| formula | case | method | remark | result |
|---|---|---|---|---|
| otherwise clean 1 ML Ge/Si(001)-(2×1) | reaction SiH2* → Si* + H2(g) (elimination from an adsorbed fragment; the group's H leaves with one of its own H atoms) bridging the two atoms of one dimer (Ge and Ge), in-plane supercell area 2.36 nm² | r²SCAN+rVV10 | - | ΔE_ZPE of activation -0.10 eV; ZPE correction to the reaction energy, with separated products as the final state -0.16 eV |
| a-SiO₂ with OH coverage of 4.1 nm⁻² | C atom (in a molecule with no bond to the surface; bonded to 2 H, O and C) of intact adsorbed BuOH, θ = 0.69 nm⁻² | HSE06 ΔSCF on r²SCAN+rVV10 geometries | not checked against measurements; one small patch, and a learned potential made the glass; the surface is metastable, as it has a lower form | core-level C 1s binding-energy shift (relative to C bonded to 2 H, O and C in gaseous BuOH) -0.14 eV |
| MoBr₄ + Si → MoBr₃ + SiBr reaction with all species adsorbed on Mo(110) | - | RPBE//rev-vdW-DF2 | the barrier may be far too high, as the path may not begin at the reactant's lowest pose; only an estimate, as no saddle converged; a reactant or product has no intact minimum | reaction barrier referenced to the separately adsorbed reactants 1.52 eV |
| amorphous indium gallium oxide with an atomic In:Ga ratio of 3:1 | In atom (bonded to 5 O; to 6 O without the defect; 2.49 Å from the defect) at an O vacancy (charge +2; the missing O was bonded to 4 In; nearest metals In at 2.3 Å, In at 2.3 Å, In at 2.5 Å, In at 3.0 Å and In at 3.2 Å) | r²SCAN | not checked against measurements; a learned potential made the glass; includes a lasting rearrangement of the glass; without the cell's charged background, about 0.2 eV higher per unit of positive charge; with the core hole its sign may differ | In 1s binding energy shift in the initial-state approximation, relative to the In mean in the pristine film -0.23 eV; ΔE_B(In 1s, initial state) with respect to the same site in the defect-free cell 0.01 eV |